Relaxed structures from a DFT study of interstitial O near the interface of amorphous Al2O3 on amorphous In3GaZn2O8

They can include metastable forms and reference structures, such as a clean host or a free molecule. Learned potentials proposed many of the starting structures, and made any amorphous part.

A periodic cell (Al104Ga20In60O317Zn40, charge +2), relaxed in HSE06:
541
Lattice="11 11 0 -11 11 0 0 0 26.1985" pbc="T T T"
O 0.914 4.808 0.051
O -3.47 9.48 0.239
O 0.326 10.119 0.202
In -2.715 3.507 0.284
O 7.444 9.398 0.261
In -2.753 14.539 0.437
O -5.463 7.137 0.582
O 5.459 7.086 0.574
In 2.587 14.729 0.652
Zn 6.926 11.224 0.79
Zn -3.978 11.269 0.825
Zn 3.607 11.33 0.764
O -1.76 16.203 0.964
Ga 5.736 16.258 1.021
In 2.439 3.77 1.115
O -1.893 5.189 1.069
In 3.418 7.463 1.088
O 1.293 7.775 1.129
In -1.636 9.176 1.111
Zn -6.974 11.294 1.094
O 5.978 14.174 1.098
Ga -5.293 16.245 1.088
In 3.461 18.45 1.099
O 1.273 18.736 1.108
O -4.921 14.227 1.177
In -1.795 19.931 1.193
In -0.138 6.241 1.288
O 3.861 16.205 1.402
O 3.852 5.195 1.51
In 0.152 16.97 1.469
Zn -0.059 2.07 1.59
Zn 0.062 13.384 1.622
O -1.93 2.204 1.652
O 3.269 9.667 1.737
O -1.817 13.262 1.73
O -7.693 9.625 1.758
Zn -9.661 9.773 1.903
O 3.287 13.009 1.912
Zn 1.331 9.754 1.962
O -7.653 12.972 2.075
O -5.207 11.243 2.344
O 1.038 14.96 2.261
O -1.626 7.533 2.39
O 5.86 11.11 2.401
O -1.521 18.361 2.453
O 1.039 3.393 2.555
O 8.859 10.429 2.577
O -2.195 10.565 2.593
O -10.179 11.6 2.648
O 0.853 11.779 2.601
In 5.378 13.106 2.741
Zn -2.515 16.632 2.744
O -4.561 5.639 2.777
Zn -2.618 5.646 2.795
In -5.623 13.243 2.85
O -4.453 16.679 2.753
O 3.833 7.264 3.137
O -7.11 7.23 3.159
Zn 4.184 16.132 3.412
Zn -2.131 2.654 3.493
Zn 4.167 5.284 3.547
O 0.482 6.4 3.5
Ga -0.692 11.068 3.543
Ga -8.771 12.519 3.536
Ga 2.369 12.508 3.491
O 0.204 9.412 3.614
In 4.223 9.386 3.599
Zn -2.126 13.666 3.583
O 0.602 17.431 3.624
In -6.838 9.367 3.674
Ga 10.258 10.902 3.694
O 0.251 20.305 3.665
O -1.626 4.44 4.046
O -3.853 12.943 4.003
O 7.156 12.915 3.954
O -1.54 15.451 4.044
Ga -0.846 7.675 4.095
O -4.895 8.946 4.138
In 7.22 10.682 4.147
O 6.129 8.894 4.161
In -3.781 10.701 4.206
O 4.734 14.438 4.155
Ga -0.748 18.658 4.161
In 0.574 4.352 4.347
Zn 2.198 7.06 4.254
O 3.524 11.295 4.294
O -6.222 14.608 4.271
In 0.678 15.37 4.328
Zn 2.332 18.017 4.347
O -7.597 11.25 4.356
O -0.961 1.467 4.588
In -4.604 6.916 4.594
In 6.512 6.895 4.627
O -0.974 12.453 4.656
O 2.581 5.241 4.83
O 2.709 16.192 4.83
O 1.775 13.534 4.9
O 1.784 2.516 5.019
O -2.501 7.112 4.982
O -2.413 18.14 5.036
O 2.875 8.64 5.208
O -8.068 8.597 5.304
Zn 1.133 9.45 5.385
Zn 1.208 20.446 5.412
O 8.925 10.178 5.476
O -2.197 10.151 5.615
In 6.293 13.869 5.599
O -4.188 4.977 5.676
In -4.685 13.867 5.701
O -4.076 15.988 5.711
O -0.184 8.028 5.845
O -0.123 19.046 5.947
O 6.361 11.441 5.992
O -4.688 11.468 6.018
Zn 4.334 11.481 6.046
In -2.09 4.952 6.074
Zn -6.719 11.479 6.067
In -1.992 15.921 6.109
In 3.098 3.863 6.224
O 5.128 6.877 6.2
O 0.05 4.826 6.298
O -5.813 6.957 6.299
In 3.101 14.863 6.275
O 0.154 15.829 6.295
In -1.822 12.003 6.546
In 9.154 12.061 6.465
Zn 1.193 1.534 6.624
Zn 1.164 12.568 6.555
O -6.502 13.362 6.624
O 4.515 13.364 6.612
O -2.91 2.931 6.75
O -2.879 13.91 6.79
In -2.058 19.393 6.848
In -2.131 8.382 6.858
O -9.826 10.605 6.901
O 1.086 10.63 6.86
Zn 0.342 6.54 7.072
In 3.859 8.193 7.082
Zn 0.401 17.529 7.13
In -7.106 8.226 7.194
Zn -5.155 5.453 7.322
Zn -5.136 16.463 7.307
O -0.407 1.988 7.531
O -0.404 13.078 7.491
O -1.695 6.394 7.635
O 4.314 10.221 7.563
O -6.691 10.266 7.637
O -1.612 17.372 7.669
O 2.117 2.836 7.801
O 1.765 7.725 7.843
O 2.128 13.783 7.792
O 7.197 8.694 7.9
O 1.796 18.722 7.928
O -3.833 8.74 7.995
In -4.565 10.75 8.033
In 6.441 10.713 7.994
O 4.175 4.702 8.059
O 4.152 15.697 8.086
Ga 0.919 9.436 8.22
Ga 0.94 20.428 8.257
O 8.365 11.507 8.363
O -2.635 11.543 8.453
O -0.824 9.068 8.742
In -7 13.529 8.713
In 4.015 13.49 8.711
In 7.77 13.751 8.847
O -0.821 20.117 8.8
O -4.202 4.79 8.925
O -5.042 12.715 8.938
O 5.96 12.676 8.928
In -3.224 13.774 8.89
O -4.174 15.825 8.921
In 0.356 3.009 9.126
In 0.357 13.977 9.149
O 4.396 7.947 9.159
Zn -2.398 5.575 9.258
O -6.618 8.01 9.273
Zn -2.355 16.574 9.274
O -1.582 3.826 9.701
Zn 2.223 7.486 9.8
In 6.558 8.082 9.8
O 1.834 9.593 9.819
In 3.974 10.023 9.816
O -1.573 14.822 9.771
In -4.451 8.145 9.903
O -9.177 9.632 9.868
In -7.041 10.088 9.882
O 3.315 11.975 9.942
Zn 2.244 18.506 9.879
In 4.772 5.228 10.027
O -7.71 12.046 9.989
O 6.085 10.099 10.124
In 4.785 16.207 10.056
O -4.927 10.178 10.206
In 9.276 11.082 10.164
Ga -0.886 8.042 10.319
In -1.763 11.118 10.272
O -0.087 12.245 10.316
O -0.122 1.307 10.359
O 1.793 3.778 10.398
O -2.529 7.182 10.408
O 1.749 14.78 10.434
O -2.52 18.188 10.412
Ga -0.877 19.054 10.367
O 0.483 6.898 10.62
Zn 1.577 11.412 10.649
Zn -9.465 11.445 10.669
O 4.564 14.248 10.706
O -6.409 14.277 10.71
O 0.49 17.916 10.683
Zn 5.939 12.638 10.919
Zn -5.076 12.662 10.937
O -3.051 12.71 10.939
O 7.963 12.66 10.864
O 3.177 6.334 11.039
O 5.98 6.503 11.129
O 3.177 17.307 11.085
O -5.024 6.497 11.152
O -1.19 9.501 11.505
O -1.172 20.525 11.524
Ga -8.039 13.829 11.573
Ga 2.946 13.85 11.593
In 1.389 5.343 11.841
In -1.799 2.96 11.864
In 1.363 16.343 11.897
O -7.29 9.536 12.029
O 3.722 9.522 11.993
In -1.834 14.016 11.954
Zn -3.165 6.4 12.158
Zn -3.183 17.456 12.175
In -6.541 7.479 12.306
In 4.467 7.475 12.285
O -8.895 12.355 12.311
O 2.102 12.36 12.29
O -0.177 4.004 12.404
O -0.212 15.037 12.526
O -3.067 4.533 12.593
O 6.207 8.534 12.735
O -4.789 8.55 12.716
O -5.671 12.225 12.701
O 5.345 12.213 12.677
O -3.052 15.608 12.717
O 2.888 4.16 12.839
Zn -5.494 10.335 12.777
Zn 5.507 10.326 12.785
O 2.872 15.157 12.872
O -0.975 1.425 13.306
Ga -1.098 8.961 13.291
O -0.977 12.424 13.302
Ga -1.074 19.993 13.309
O -2.328 7.585 13.506
O -2.301 18.61 13.519
Ga 0.841 1.466 13.594
In 2.449 9.447 13.631
Ga 0.847 12.47 13.59
O 0.608 8.395 13.727
In -8.533 9.479 13.686
O 0.622 19.42 13.775
O 0.861 5.691 13.988
O 3.384 7.525 13.995
O 3.404 18.564 14.031
Al -0.067 4.239 14.121
O 0.873 16.7 14.056
Ga -5.102 13.002 14.23
Ga 5.907 13.049 14.183
O 5.678 14.89 14.233
Al -3.481 4.223 14.278
O -5.372 14.853 14.294
Al -3.591 15.212 14.333
Al -0.031 15.238 14.252
Zn 3.807 4.474 14.394
Zn 3.852 15.477 14.393
O 1.342 10.965 14.531
O -3.294 13.433 14.464
O 7.708 13.424 14.453
In -3.888 8.532 14.589
In 7.137 8.553 14.582
O -9.638 11.002 14.59
O 0.934 2.921 14.718
O -4.665 10.484 14.682
O 6.38 10.497 14.661
O -1.593 9.948 14.799
O 9.429 9.966 14.828
O 0.959 13.883 14.757
Al 0.736 7.101 14.938
O -1.572 4.514 14.995
Al 0.745 18.124 14.985
In -1.833 12.097 15.211
In 9.145 12.108 15.205
O -3.733 5.713 15.345
O -1.458 15.452 15.307
O -3.706 16.663 15.431
O 3.044 9.386 15.704
O -0.807 7.272 15.847
Al 3.623 7.644 15.831
O -7.938 9.416 15.759
O 4.046 5.789 15.916
Al -2.036 5.978 15.922
Al -7.362 7.658 15.868
O 5.623 7.699 15.92
O 5.263 12.602 15.912
O 4.057 16.794 15.911
O -0.796 18.285 15.899
O -5.379 7.706 15.959
O -5.741 12.583 15.966
Al -2.033 17.009 16.046
O 1.907 6.879 16.21
Al 1.81 10.543 16.231
O 1.926 17.91 16.242
O 3.013 3.543 16.28
Al -1.245 8.98 16.279
Al -9.184 10.563 16.294
Al -4.843 11.071 16.308
Al 6.164 11.108 16.272
O 3.033 14.552 16.277
Al -1.233 20.001 16.307
Al -5.227 5.877 16.396
Al 5.753 5.894 16.427
Al 1.207 2.668 16.461
Al 1.254 13.655 16.523
O -2.93 8.506 16.608
O 8.077 8.49 16.601
O -0.617 2.102 16.675
Al 2.383 5.207 16.707
O -0.587 13.065 16.701
Al 2.399 16.218 16.695
O -3.156 11.418 16.774
O 7.841 11.427 16.795
O 2.086 12.15 16.849
O 0.269 9.752 16.909
O -8.978 12.189 16.924
Al 4.563 13.898 16.938
Al -6.455 13.896 16.966
O 0.686 15.35 17.027
O 0.275 20.764 16.964
O 0.663 4.312 17.079
O 5.753 15.207 17.226
O 5.477 9.897 17.349
Al -1.211 14.656 17.255
O -5.288 15.229 17.268
Al -1.222 3.6 17.423
Al 6.517 8.348 17.438
O -5.498 9.874 17.425
O -2.104 5.18 17.501
Al -4.458 8.295 17.489
O -2.951 13.935 17.739
O -2.109 16.241 17.655
O 3.849 7.793 17.832
O 8.05 13.915 17.846
O -7.155 7.776 17.864
O -4.361 6.432 17.965
O -4.386 17.487 17.97
Al -3.714 4.495 18.108
Al -3.737 15.477 18.113
O -8.43 10.303 18.235
O 2.569 10.285 18.207
Al -6.937 9.43 18.329
Al 4.07 9.452 18.295
Al -3.059 12.288 18.298
Al 7.928 12.26 18.344
O 4.207 13.057 18.424
O 2.555 16.332 18.45
O 2.542 5.343 18.457
O -6.792 13.067 18.469
Al 0.808 9.661 18.644
Al -8.46 12.178 18.732
Al 2.547 12.157 18.677
Al 0.824 20.67 18.703
O 1.44 13.603 18.751
O 1.445 2.609 18.93
Al 2.68 7.02 18.899
Al 2.69 17.994 18.939
Al 1.091 15.406 19.035
Al 1.085 4.416 19.071
O 1.291 8.037 19.111
O -0.789 14.543 19.112
O -0.805 3.529 19.216
O -4.151 8.57 19.237
O 6.852 8.695 19.177
O -4.493 11.674 19.158
O 6.467 11.668 19.159
O 1.327 19.052 19.186
O -0.868 9.139 19.271
O -1.682 11.944 19.349
O -0.855 20.135 19.306
O 0.008 5.793 19.439
O 9.321 11.932 19.393
O 0.053 16.807 19.436
O 0.765 11.252 19.526
Al -0.12 12.904 19.468
Al -0.116 1.895 19.592
O -10.247 11.235 19.638
Al -3.768 18.008 19.615
Al -3.772 6.842 19.686
O -3.477 4.788 19.871
Al -0.347 7.484 19.899
Al -5.921 12.481 19.928
Al 5.056 12.607 19.93
O -3.553 15.679 19.879
Al -1.566 16.077 19.86
Al -0.342 18.479 19.902
Al -1.559 5.076 20.019
O -2.093 17.838 19.994
O -2.077 6.847 20.095
O -6.476 9.361 20.122
O 4.522 9.457 20.087
Al -1.533 10.417 20.243
Al -4.618 9.987 20.28
Al 6.371 10.103 20.253
Al 9.499 10.411 20.291
O -7.611 11.846 20.375
O 3.347 11.942 20.378
O 3.407 6.902 20.499
O 3.416 17.822 20.541
O -5.078 6.426 20.839
O 5.986 6.583 20.791
O 1.774 4.454 20.921
O 5.896 13.921 20.908
O 1.818 15.347 20.872
O 7.969 10.243 21.073
O -3.038 10.276 21.068
O -5.273 13.788 21.128
Al 4.78 7.875 21.225
O 0.421 12.962 21.225
Al -4.787 15.867 21.218
O 0.378 1.953 21.343
Al -6.179 7.787 21.271
Al 6.128 15.702 21.296
O -5.429 11.336 21.363
Al 0.928 11.256 21.416
O 5.571 11.461 21.381
O 2.051 9.899 21.524
Al -7.222 10.443 21.483
Al 3.769 10.541 21.454
Al 2.918 5.632 21.601
O 0.184 7.475 21.596
O -8.952 9.871 21.585
Al -10.071 11.246 21.552
O -1.193 15.712 21.584
Al 2.926 16.52 21.605
O 0.108 18.481 21.626
O -1.138 4.638 21.708
O -0.608 10.472 21.721
O 10.398 10.43 21.809
O 4.444 4.765 21.898
O -4.817 8.787 21.928
O 6.075 8.895 21.918
Al 1.333 3.195 22.059
Al 1.349 14.14 22.058
Al 6.439 12.812 22.229
O 4.343 15.606 22.183
Al 1.672 8.239 22.371
Al -4.417 12.512 22.376
Al -6.513 14.127 22.418
Al 1.694 19.18 22.359
O 3.588 8.359 22.541
Al 0.088 16.8 22.488
Al 0.154 5.822 22.562
O -7.371 8.328 22.564
Al 7.486 9.543 22.604
Al -3.453 9.581 22.634
O -8.102 13.463 22.593
O 8.129 13.221 22.719
O -2.848 13.319 22.702
O -3.808 4.837 22.804
O 1.919 6.398 22.824
O -3.844 15.909 22.787
O 1.87 17.34 22.76
Al -2.212 3.988 22.964
O 2.737 13.462 22.985
Al -2.182 15.191 22.95
O -7.009 10.948 23.298
O 3.959 10.958 23.263
O 0.61 15.089 23.306
O 0.762 4.071 23.43
Al -0.565 10.081 23.413
O 0.993 11.482 23.411
O -2.167 19.73 23.395
Al -0.713 20.742 23.392
O -2.033 8.976 23.483
O -4.039 11.058 23.531
O -9.829 11.617 23.487
Al 4.115 14.445 23.501
O 7.02 10.973 23.627
O -5.516 13.374 23.662
O 5.56 13.418 23.654
O -1.032 6.06 23.814
Al -8.193 12.107 23.758
O -1.205 16.887 23.773
O 0.722 19.801 23.82
O 0.707 8.879 23.86
Al 2.631 11.905 23.851
O -5.988 6.432 24.012
O 4.919 6.447 23.986
Al -4.442 5.761 24.21
Al -6.879 7.875 24.19
Al 4.042 7.894 24.161
Al 8.338 12.182 24.177
Al -4.586 16.706 24.209
Al 5.352 10.761 24.334
Al -2.325 12.675 24.283
Al -1.759 7.462 24.415
Al -5.603 10.75 24.368
O 9.777 11.159 24.439
Al -1.867 18.312 24.48
O -1.638 3.538 24.601
O -1.166 11.387 24.563
O -1.653 14.419 24.578
O -3.454 7.128 24.816
O -5.649 9.062 24.814
O 5.295 9.06 24.793
O -3.545 18.002 24.906
Al 0.093 3.807 25.02
Al 0.085 14.885 24.954
Al 0.425 0.59 25.148
O -8.14 13.426 25.189
O 2.751 8.045 25.331
Al 0.535 11.636 25.345
O 3.981 14.381 25.279
O 2.8 19.006 25.326
O -4.434 4.601 25.544
O 2.343 11.632 25.529
Al -5.237 13.583 25.533
O -4.607 15.488 25.482
Al 0.982 8.487 25.617
O -8.335 12.019 25.604
O 7.449 12.742 25.593
O -3.497 12.842 25.607
Al 5.662 13.577 25.561
Al 1.023 19.467 25.6
O 0.297 2.194 25.827
Al -4.475 8.193 25.823
Al 6.425 8.152 25.805
O -5.717 11.748 25.817
O 5.165 11.75 25.793
O 0.433 13.352 25.848
O -7.082 14.101 25.787
O -0.848 18.979 25.759
O -0.788 7.83 25.852
O 1.031 15.954 25.978
O 0.719 21.179 26.192
